{"compound": "monoclinic ZrO2", "space_group": "P21/c, #14", "system": "complex of C at the O position and Ga at the Zr position, charge +2, spin 1/2, on the O site with 3 Zr at a mean 2.09 Å, about C1 symmetry, nucleus: Zr with 7 O at 2.05 to 2.30 Å, 3.47 Å from the atom with the most spin", "method": "PBEsol on HSE06 geometries", "remark": "the isotropic part lacks core polarization", "axial ⁹¹Zr hyperfine coupling b (A∥ = a + 2b) [MHz]": -1.58}